Simulation summary

bare Ru(0001), surface Ru atom (bonded to 9 Ru, and to C and Co of the adsorbate; level with the adsorbate-free surface's top heavy atom) beside intact adsorbed Co(CO)3(NO), coverage 0.99 per nm²; r2SCAN on r2SCAN+rVV10 geometries (remark: partly dissociated, with a bond stretched by over 18%); ground-state Bader charge of Ru 0.05 e; final-state Bader charge of Ru, including the core-hole charge -0.26 e